First-principles data

r2SCAN meta-GGA gives orthorhombic Ti4PtN2 (space group Cmcm, orthorhombic) a computed E_gap of 0.0 eV.